Computed values

compound	symmetry	case	functional	remark	isotropic ²⁵Mg hyperfine coupling a [MHz]	axial ²⁵Mg hyperfine coupling b (A∥ = a + 2b) [MHz]
MgO	Fm-3m	vacancy of Mg, charge 0, spin 1, about D4h symmetry, nucleus: Mg with 6 O at 2.01 to 2.23 Å, 2.23 Å from the atom with the most spin, mean of 2 alike	DD-PBE0 on HSE06 geometries	HSE06, which gave the structure, may spread the hole too far; the isotropic part lacks core polarization	2.52	-0.49